{"formula": "MoCr4", "sg": "I4/m", "xc": "r2SCAN", "modulus of the chromium nuclear quadrupole coupling e²Qq/h [MHz]": 3.69, "highest Cr NQR frequency [MHz]": 1.91}
{"formula": "Bi2CoO3(SO4)", "sg": "Pbcm", "xc": "r²SCAN+U+rVV10", "modulus of the sulfur nuclear quadrupole coupling e²Qq/h [MHz]": 0.623, "highest S NQR frequency [MHz]": 0.338}
{"formula": "K3NbF8", "sg": "P63mc", "xc": "r2SCAN", "modulus of the niobium nuclear quadrupole coupling e²Qq/h [MHz]": 39.6, "highest Nb NQR frequency [MHz]": 6.61}
{"formula": "CsCu2IBrCl", "sg": "P2_1/m", "xc": "r²SCAN+rVV10", "modulus of the chlorine nuclear quadrupole coupling e²Qq/h [MHz]": 16.6, "highest Cl NQR frequency [MHz]": 9.27}
{"formula": "Ca3Co4P4", "sg": "I-43m", "xc": "r2SCAN", "modulus of the cobalt nuclear quadrupole coupling e²Qq/h [MHz]": 0.506, "highest Co NQR frequency [MHz]": 0.108, "EFG V_zz (P) [×10²¹ V/m²]": -3.67, "P quadrupolar asymmetry parameter η_Q": 0.00}
{"formula": "Na2InGaF6", "sg": "R3", "xc": "r2SCAN", "modulus of the gallium nuclear quadrupole coupling e²Qq/h [MHz]": 3.58, "highest Ga NQR frequency [MHz]": 1.79}
{"formula": "Zr2SbS", "sg": "R3m", "xc": "r2SCAN", "modulus of the sulfur nuclear quadrupole coupling e²Qq/h [MHz]": 2.33, "highest S NQR frequency [MHz]": 1.16}
{"formula": "Nb8PdSi2Sb4", "sg": "I-42m", "xc": "r2SCAN", "modulus of the palladium nuclear quadrupole coupling e²Qq/h [MHz]": 20.0, "highest Pd NQR frequency [MHz]": 6.01, "EFG V_zz (Si) [×10²¹ V/m²]": 3.52, "Si quadrupolar asymmetry parameter η_Q": 0.16, "EFG V_zz (Sb) [×10²¹ V/m²]": 6.07, "Sb quadrupolar asymmetry parameter η_Q": 0.12}
{"formula": "Bi2CmO4Br", "sg": "P4/mmm", "xc": "r2SCAN", "modulus of the oxygen nuclear quadrupole coupling e²Qq/h [MHz]": 4.30, "highest O NQR frequency [MHz]": 1.16, "EFG V_zz (Br) [×10²¹ V/m²]": 2.10, "Br quadrupolar asymmetry parameter η_Q": 0.00, "modulus of the bromine nuclear quadrupole coupling e²Qq/h [MHz]": 15.7, "highest Br NQR frequency [MHz]": 7.83}
{"formula": "Sr2CoN2", "sg": "I4/mmm", "xc": "r2SCAN", "modulus of the cobalt nuclear quadrupole coupling e²Qq/h [MHz]": 263, "highest Co NQR frequency [MHz]": 56.3, "EFG V_zz (N) [×10²¹ V/m²]": -2.16, "N quadrupolar asymmetry parameter η_Q": 0.02, "modulus of the nitrogen nuclear quadrupole coupling e²Qq/h [MHz]": 1.07, "highest N NQR frequency [MHz]": 0.805}
{"formula": "Hf3Ta3N", "sg": "Fd-3m", "xc": "r2SCAN", "modulus of the nitrogen nuclear quadrupole coupling e²Qq/h [MHz]": 0.269, "highest N NQR frequency [MHz]": 0.202}
{"formula": "Ba3ZnIn", "sg": "Cmcm", "xc": "r²SCAN+rVV10", "modulus of the indium nuclear quadrupole coupling e²Qq/h [MHz]": 30.2, "highest In NQR frequency [MHz]": 5.02}
{"formula": "ZnMnF6", "sg": "R-3", "xc": "r²SCAN+U", "modulus of the manganese nuclear quadrupole coupling e²Qq/h [MHz]": 1.56, "highest Mn NQR frequency [MHz]": 0.469, "EFG V_zz (F) [×10²¹ V/m²]": 16.1, "F quadrupolar asymmetry parameter η_Q": 0.21}
{"formula": "Ca3ScTa3N8", "sg": "R-3m", "xc": "r2SCAN", "modulus of the scandium nuclear quadrupole coupling e²Qq/h [MHz]": 7.09, "highest Sc NQR frequency [MHz]": 1.52, "EFG V_zz (Ta) [×10²¹ V/m²]": 23.6, "Ta quadrupolar asymmetry parameter η_Q": 0.22, "modulus of the tantalum nuclear quadrupole coupling e²Qq/h [MHz]": 1812, "highest Ta NQR frequency [MHz]": 386}
{"formula": "BaSr2Al2P4", "sg": "C2/m", "xc": "r²SCAN+rVV10", "modulus of the strontium nuclear quadrupole coupling e²Qq/h [MHz]": 42.1, "highest Sr NQR frequency [MHz]": 6.96, "EFG V_zz (Al) [×10²¹ V/m²]": -1.76, "Al quadrupolar asymmetry parameter η_Q": 0.02, "modulus of the aluminum nuclear quadrupole coupling e²Qq/h [MHz]": 6.24, "highest Al NQR frequency [MHz]": 1.87}
{"formula": "ZrTiPd2", "sg": "P2_1/m", "xc": "r2SCAN", "modulus of the titanium nuclear quadrupole coupling e²Qq/h [MHz]": 7.23, "highest Ti NQR frequency [MHz]": 1.49}